## F$_{4}$PdSr in I4/mcm
HSE06 results
theoretical E$_{gap}$: 3.65 eV